Calculated properties

r²SCAN-D4//ωB97X-D3(BJ) predicts that gaseous YBr2(NH2) (name: amidodibromoyttrium) (remark: not checked against measurements) has a VIE of 9.37 eV, an adiabatic IE of 8.76 eV, an EA_v of 1.04 eV, an adiabatic electron affinity of 1.15 eV and a VDE of the anion of 1.28 eV.